Simulation summary

DFT (r2SCAN) gives GaAg2BSe4 [Aem2] an effective mass of electrons of 0.11 mₑ.
rev-vdW-DF2 predicts that TeAsI [P21/m] (+1.2% biaxial strain in the (100) plane) (remark: doubtful) has an effective mass of electrons of 0.21 mₑ.
SOGGA predicts that MgCa4Te5 [R-3m] has an effective mass of electrons of 0.37 mₑ.
v2-sregTM gives HgS [Pnma] (remark: doubtful) an effective mass of electrons of 0.65 mₑ. Measurements on HgS (zinc blende, F-43m) find an electron mass of 0.05 m_e.